{"compound": "GaTa4Se8", "space_group": "F-43m", "method": "G0W0 from r2SCAN", "narrowing of the bands at the Fermi level by G0W0 from r2SCAN [%]": -5, "occupied bandwidth by G0W0 from r2SCAN [eV]": 0.26, "quasiparticle weight Z at the Fermi level by G0W0 from r2SCAN": 0.614}
{"compound": "barium lead bismuth oxide Ba2PbBiO6", "space_group": "C2/m", "method": "G0W0 from r2SCAN", "narrowing of the bands at the Fermi level by G0W0 from r2SCAN [%]": -12, "occupied bandwidth by G0W0 from r2SCAN [eV]": 9.22, "quasiparticle weight Z at the Fermi level by G0W0 from r2SCAN": 0.67}
{"compound": "potassium strontium niobium oxide KSrNb2O6", "space_group": "P4/mmm", "method": "G0W0 from r2SCAN", "narrowing of the bands at the Fermi level by G0W0 from r2SCAN [%]": 8, "occupied bandwidth by G0W0 from r2SCAN [eV]": 0.69, "quasiparticle weight Z at the Fermi level by G0W0 from r2SCAN": 0.631}
{"compound": "bismuth tin telluride BiSn3Te4", "space_group": "R-3m", "method": "G0W0 from r2SCAN", "narrowing of the bands at the Fermi level by G0W0 from r2SCAN [%]": -2, "occupied bandwidth by G0W0 from r2SCAN [eV]": 8.60, "quasiparticle weight Z at the Fermi level by G0W0 from r2SCAN": 0.749}
{"compound": "SbTe2Se6", "space_group": "C2/m", "method": "G0W0 from r2SCAN", "narrowing of the bands at the Fermi level by G0W0 from r2SCAN [%]": -4, "occupied bandwidth by G0W0 from r2SCAN [eV]": 6.23, "quasiparticle weight Z at the Fermi level by G0W0 from r2SCAN": 0.668}
{"compound": "lead indium telluride Pb4InTe5", "space_group": "I4/mmm", "method": "G0W0 from r2SCAN", "narrowing of the bands at the Fermi level by G0W0 from r2SCAN [%]": -5, "occupied bandwidth by G0W0 from r2SCAN [eV]": 9.23, "quasiparticle weight Z at the Fermi level by G0W0 from r2SCAN": 0.736}
{"compound": "barium titanium selenide BaTiSe3", "space_group": "P63/mmc", "method": "G0W0 from r2SCAN", "narrowing of the bands at the Fermi level by G0W0 from r2SCAN [%]": -20, "occupied bandwidth by G0W0 from r2SCAN [eV]": 5.46, "quasiparticle weight Z at the Fermi level by G0W0 from r2SCAN": 0.661}
{"compound": "C15 HfW2", "space_group": "Fd-3m", "method": "G0W0 from r2SCAN", "narrowing of the bands at the Fermi level by G0W0 from r2SCAN [%]": 2, "occupied bandwidth by G0W0 from r2SCAN [eV]": 8.25, "quasiparticle weight Z at the Fermi level by G0W0 from r2SCAN": 0.735}
{"compound": "rock-salt ZrN", "space_group": "Fm-3m", "method": "G0W0 from r2SCAN", "narrowing of the bands at the Fermi level by G0W0 from r2SCAN [%]": -1, "occupied bandwidth by G0W0 from r2SCAN [eV]": 8.00, "quasiparticle weight Z at the Fermi level by G0W0 from r2SCAN": 0.745}
{"compound": "1T-LiTiS2", "space_group": "P-3m1", "method": "G0W0 from r2SCAN", "narrowing of the bands at the Fermi level by G0W0 from r2SCAN [%]": 10, "occupied bandwidth by G0W0 from r2SCAN [eV]": 6.97, "quasiparticle weight Z at the Fermi level by G0W0 from r2SCAN": 0.545}
{"compound": "zirconium selenide Zr2Se3", "space_group": "C2/m", "method": "G0W0 from r2SCAN", "narrowing of the bands at the Fermi level by G0W0 from r2SCAN [%]": 0.00, "occupied bandwidth by G0W0 from r2SCAN [eV]": 6.73, "quasiparticle weight Z at the Fermi level by G0W0 from r2SCAN": 0.68}
{"compound": "intermetallic BaCdBi2", "space_group": "I4/mmm", "method": "G0W0 from r2SCAN", "narrowing of the bands at the Fermi level by G0W0 from r2SCAN [%]": -6, "occupied bandwidth by G0W0 from r2SCAN [eV]": 4.99, "quasiparticle weight Z at the Fermi level by G0W0 from r2SCAN": 0.705}